{"formula": "diffusion of the pair of substitutional Si and a vacancy on Cu sites in bulk θ-CuAl2", "xc": "RPBE", "remark": "not checked against measurements; a path might leave an antisite behind", "migration barrier E_m [eV]": 0.89}
{"formula": "the gas-phase ligand exchange TiHCpCl2 + AlH3 → TiH2CpCl + AlH2Cl", "xc": "collision-limit rate theory on ωB97M-V//ωB97X-D3(BJ)", "remark": "not checked against measurements; no saddle was found, and the real rate may be far lower; the pair may be trapped as a complex", "upper bound on log₁₀(k_∞/k_coll) at 100 °C": -2.2, "upper bound on log₁₀(k_∞/k_coll) at 200 °C": -1.6, "upper bound on log₁₀(k_∞/k_coll) at 300 °C": -1.1, "upper bound on log₁₀(k_∞/k_coll) at 400 °C": -0.8}